Calculated properties

* monoclinic Ni₄ScTi₇ (Cm), near configuration: DFT-r2SCAN density of states within about 0.4 eV of the Fermi level 1.121 states/eV per atom, interaction energy of the pair (negative for attraction) -0.253 eV
* Ca2Au2PSb (P3m1), (11-20) surface, 6.7 Å film: DFT-HSE06 electron affinity 3.05 eV
* monoclinic BiF₅Ni (C2/c), Sn replacing Bi, substituted fraction x = 1/4: PBEsol+U (remark: not the ground state) net spin moment of the cell 7 μB, largest spin moment on one atom 1.772 μB
* TaW2 (I4/mmm), V substituting for W, 1 in 18: r2SCAN+SOC density of states within about 0.4 eV of the Fermi level 0.523 states/eV per atom
* orthorhombic MgMn₂O₄ (Fddd): r2SCAN+rVV10 largest spin moment on one atom 3.403 μB
* NbTe4 (C2/c), Ge substituting for Nb, 1 in 6: WC (remark: doubtful: it includes the strain energy of another functional's geometry) substitution energy 2.50 eV
* trigonal CGaMnV (P3̄m1), neutral N interstitial, cell size N_atoms = 32: DFT-r2SCAN (remark: doubtful) net spin moment of the cell 19.25 μB
* trigonal Ag₉In₅ (P3m1), Cd replacing In (site 4 of 5), with 20% cadmium: SOGGA density of states within about 0.4 eV of the Fermi level 0.323 states/eV per atom